Compound; Space group; System; Functional; Calculated energy band gap [eV]; experimental value
RbK2ScCl6; R-3, No. 148; uniaxial ε_[11-20] = +1.5%, ε⊥ = 0; hybrid DFT (HSE06); 5.83; -
RbF2; I4/mmm, No. 139; uniaxial ε_[100] = +3%, ε⊥ = 0; LDA (VWN); 0.00; -
SrGeS2; R-3m; -; evGW0@r2SCAN; 2.48; -
Zr3PdAl3Ge2; P-62m; -; AM05; 0.00; -
Au2MgSiTe4; I-4; -; hybrid DFT (HSE06); 0.92; -
Na4BrF3; Pm-3m, No. 221; -; hybrid DFT (HSE06); 6.85; -
LiLa2CuO2Se2; P-4m2, No. 115; -; DD-PBE0; 3.16; -
MgSbSe2Br; C2/m, No. 12; -; hybrid DFT (HSE06); 2.22; -
ZrSc7Sn4; I-42m, No. 121; -; DFT-PBEsol; 0.00; -
AgZnAsSe4; I-4, No. 82; -; hybrid DFT (HSE06); 1.74; -
SrMgSn3; I-4m2, No. 119; -; revTPSS; 0.00; -
Cd2Sn2AsP3; C2, No. 5; -; mBJ; 0.99; -
LiCo2GaSe4; I-42m, No. 121; -; ωB97X; 7.78; -
Y2InSbTe6; Cm, No. 8; -; DFT (r2SCAN); 0.46; -
MgZnO2; C2/m; at 10 GPa; HSEsol; 4.29; Mg0.5Zn0.5O (alloy): band gap 4.5 eV (film, metastable solid solution)
Al3As2Sb; I-4m2, No. 119; -; mTASK; 2.31; -
Ga2AsSb; I-42d, No. 122; -; B3PW91; 1.09; GaAs0.5Sb0.5 (alloy, F-43m): band gap 0.81 eV
Zn4Pb2Se4TeS; Cm, No. 8; in the Zn4Hg2Se4TeS lattice; hybrid DFT (HSE06); 0.84; -
In2LuAlSe2S4; P1; -; DFT-PBEsol; 1.17; -
La3ZrO; Pm-3m, No. 221; -; DFT (r2SCAN); 0.00; -
WMoS3Se; P3m1, No. 156; uniaxial ε_[0001] = +3.6%, ε⊥ = 0; r2SCAN+D3(BJ); 0.85; -
SiGeN2O; P1, No. 1; +1.5% (001) biaxial strain; hybrid DFT (HSE06); 5.01; -
Cu2ZnAl2Se5; Cm, No. 8; -; AM05; 0.63; -
CuSiSO2; Pmc21, No. 26; under 4 GPa pressure; DFT-PBEsol; 0.00; -